According to r²SCAN, orthorhombic TiSiGe in Amm2, No. 38 (-0.75% biaxial strain in the (010) plane) has a longest Ge bond length in the first coordination shell of 3.239 Å and an ε$_⊥$ (normal to the (010) plane) of 0.467 %.
At the rev-vdW-DF2 level, orthorhombic Ta$_3$W$_2$Mo$_3$ in Pmmm, No. 47 shows an average volume per atom of 16 Å³/atom.
At the HSE06+D3(BJ) level, C16H6S6 in C2/c (at 1.5 GPa) shows a theoretical minimum direct band gap of 2.292 eV and a directionally averaged hole effective mass (harmonic mean) of 1.046 mₑ.
According to rVV10, triclinic C$_{10}$H$_3$Br$_2$Cl$_2$IN$_2$ in P1, No. 1 (remark: doubtful) has an average electron effective mass of 5.42 mₑ.
At the vdW-DF2 level, cubic ZnRhTe in F$\bar{4}$3m, No. 216 (+2.4% biaxial strain in the (110) plane) shows an average volume per atom of 22 Å³/atom.
At the HSE level, trigonal CaV$_2$O$_6$ in P$\bar{3}$1m, No. 162 shows a theoretical density of 3.733 g cm⁻³, a mean nearest-neighbour distance of 1.913 Å, a unit cell dimension a of 4.910 Å, a lattice parameter c of 5.070 Å and a mean bond length between the Ca site and its 6 nearest neighbours of 2.395 Å.
According to PET-OMat-S (machine-learned potential), tetragonal Fe$_7$InN$_2$ in P4/mmm, No. 123 has an average volume per atom of 11 Å³/atom.
At the GGA-PBEsol level, AuCu4 in I4/mmm shows a theoretical density of 11.93 g cm⁻³, a mean nearest-neighbour distance of 2.527 Å, a unit cell dimension a of 2.697 Å and a mean bond length between the Cu site and its 12 nearest neighbours of 2.593 Å.
At the HSE level, ε-Co$_3$N shows an electronic DOS in a window of about ±0.2 eV centered on the Fermi energy of 0.087 states/eV per atom, an electron spin polarization in an energy window around E$_F$ of 40.67 % and a highest spin magnetic moment among all atomic sites of 1.426 Bohr magnetons.
At the TM level, trigonal Cd$_3$SSe$_2$ in P3m1, No. 156 (remark: doubtful: it includes the strain energy of another functional's geometry) shows a ΔH$_f$ of -0.5 eV atom⁻¹.
According to HSE06+D3(BJ), monoclinic PdNb$_2$Se$_6$ in C2/m, No. 12 (-1.5% biaxial strain in the (100) plane, other dimensions held) has a theoretical E$_{gap}$ of 0.0 eV.
According to GGA-PBEsol, hexagonal UPdGe in P$\bar{6}$2m, No. 189 has an average volume per atom of 19 Å³/atom.
As measured, SiC (6H, P63mc) has a hole mass of 1 m_e (p-type, Hall measurements). According to GFN1-xTB (tight binding), 6H-SiC in P6$_3$mc, No. 186 (+0.75% shear strain between [1-100] and [11-20]) has a directionally averaged hole effective mass (harmonic mean) of 0.888 mₑ, an E$_{strained}$ − E$_{unstrained}$ of 0.271 meV atom⁻¹ and a stress in shear of 1.026 GPa.
According to vdW-DF, NbPt3S8 in C2/m has an electronic DOS in a window of about ±0.4 eV centered on the Fermi energy of 0.264 states/eV per atom.
According to LDA, rhombohedral ordered Ba$_{0.5}$Ca$_{0.5}$Zn in R3m, No. 160 has an electronic DOS in a window of about ±0.2 eV centered on the Fermi energy of 0.909 states/eV per atom and a mean Fermi velocity ⟨v$_F$⟩ of 3.044 10⁵ m/s.
At the r2SCAN+rVV10 level, trigonal HfVSe$_3$Te in P3m1, No. 156 (on the lattice of HfTaSe3Te) shows an electronic DOS in a window of about ±0.2 eV centered on the Fermi energy of 0.341 states/eV per atom, an electron spin polarization in an energy window around E$_F$ of 78.79 % and a highest spin magnetic moment among all atomic sites of 1.534 Bohr magnetons.